Calculated properties

Nb2TiSe6 (space group C2/m, no. 12), nanosheet, 1-layer | LDA | computed bandgap 0.00 eV
Mg2CdZnO4(100) surface (space group I-42m, no. 121), slab thickness = 11.8 Å | r²SCAN | specific surface energy 2.57 J/m^2
Nb3WAl2C2 (space group P3m1, no. 156), carbon-site phosphorus (PC) (next to 6 Nb), 1/8 substitution | PET-OMat-S (machine-learned potential) | substitutional energy 1.41 eV
Cu2Sn3(0001) surface (space group R-3c, no. 167), slab thickness = 5.2 Å | r²SCAN | computed bandgap 0.00 eV
Ga4P3As (space group Pm, no. 6), phosphorus-site silicon (SiP) (site 5 of 6), 1/12 substitution | PET-OMat-S (machine-learned potential) | substitutional energy 1.40 eV
Mg3Ru3Ga2B (space group P31m, no. 157), magnesium-site lead (PbMg), 1/9 substitution | MACE-MPA-0 (machine-learned potential) | substitutional energy 1.74 eV
NaLi4NBr2(11-20) surface (space group R-3m, no. 166), slab thickness = 9.5 Å | LDA | valence band maximum below the vacuum level 3.73 eV
TaWMo4Al2 (space group R-3m, no. 166), tantalum-site hafnium (HfTa), 1/4 substitution | HSE | substitutional energy 0.81 eV
MgScZr2, (110) film, about 9 Å thick, with Li for the outermost Mg | GGA-PBEsol | ⟨dNN⟩ 3.006 Å | thickness t measured between outermost atomic centres 6.915 Å | distance from a substituted site to the nearest host atom in the film 3.114 Å
LiInSi2O6 pyroxene | HSE | computed bandgap 5.68 eV
Sr3Ca5 (space group R-3m), (11-20) surface, 6.0 Å film | optB88-vdW (remark: doubtful: it includes the strain energy of another functional's geometry) | specific surface energy 0.51 J/m^2
CaNiSi2 (space group P63/mmc), (11-20) surface, 3.8 Å film | rMS-RPBEl | work function Φ 3.69 eV
Ga2AlSb3 (space group Pmm2, no. 25), neutral antimony vacancy (VSb) (site 1 of 4), cell size N_atoms = 24 | r²SCAN | mean outward relaxation of the nearest neighbours around the defect -0.160 Å | largest atomic shift in the host crystal 0.591 Å
spinel ZnGa2O4 | GGA-PBEsol | computed largest gap near EF 2.501 eV | computed energy of the lowest unoccupied state relative to the highest occupied state 2.501 eV
SrZrGeO5 (space group C2/c, no. 15), zirconium-site tin (SnZr), 1/4 substitution | GW (G0W0@HSE06) | computed largest gap near EF 6.349 eV | computed energy of the lowest unoccupied state relative to the highest occupied state 6.349 eV
TiPd2In (space group P63/mmc, no. 194) | GGA-PBEsol | computed bandgap 0.00 eV